* Hf2TiGeO8 in P1: LDA (remark: doubtful: it includes the strain energy of another functional's geometry) energy of mixing from HfTiO4 and HfGeO4 in the Pc structure 0.408 meV/atom